Crystal & Symmetry & Functional & Energy width of the hyperbolic regime [eV] & C*$_{ab}$ & L* value & a* & b* color value (+ yellow, − blue) & Minimum plasma frequency over polarization directions [eV] \\
\hline
ordered Ag$_{4}$Br$_{0.5}$Cl$_{0.5}$ & No. 129 & DFT (r2SCAN) & 0.77 & 28 & 84 & 1 & 28 & 0.06 \\
pseudobrookite-type Ti$_{3}$O$_{5}$ & - & DFT (r2SCAN) & 0.22 & 23 & 36 & 20 & -10 & 0.77 \\
rutile CrO$_{2}$ & No. 136 & DFT (r2SCAN) & 0.00 & 10 & 47 & 0.00 & -10 & 1.93 \\
SnSbAs & No. 129 & r2SCAN+rVV10 & 0.00 & 1 & 93 & -1 & -1 & 6.50 \\